DFT results

tetragonal Au2MgY (space group P4/mmm)
functional: HSE
calculated VBM–CBM gap: 0.00 eV